DFT results

formula & symmetry & case & method & remark & lowest of the three local vibrational mode energies of N (host atoms fixed) [meV] & intermediate ħω of the three localized N modes in a rigid host lattice [meV] & highest of the three localised-mode energies of nitrogen (frozen host) [meV] \\
\hline
TiAl & P4/mmm & N trapped at a vacancy of Al, N next to 1 Al and 4 Ti & DFT (r2SCAN) & run without spin, though r2SCAN would give the crystal moments & 56 & 72 & 72 \\